Computed values

[r2SCAN meta-GGA] LiNdP4O12 [C2/c]: electron effective mass m* = 0.58 mₑ
[r2SCAN meta-GGA] natrochalcite Cu2NaH3S2O10: electron effective mass m* = 27.00 mₑ
[r2SCAN+rVV10] SrYAuTe2Se [Cmcm]: electron effective mass m* = 0.70 mₑ
[r2SCAN meta-GGA] Li2B3O4F3 [P2_12_12_1]: electron effective mass m* = 0.73 mₑ
[r2SCAN meta-GGA] PbCaBa2F8 [I4/mmm]: electron effective mass m* = 1.00 mₑ
[r2SCAN+U] Na3CrCO7P [P2_1/m]: electron effective mass m* = 12.00 mₑ
[r2SCAN+rVV10] MgAgCsS2 [Cmme]: electron effective mass m* = 0.46 mₑ
[r2SCAN meta-GGA] Zr2La2O7 pyrochlore: electron effective mass m* = 1.50 mₑ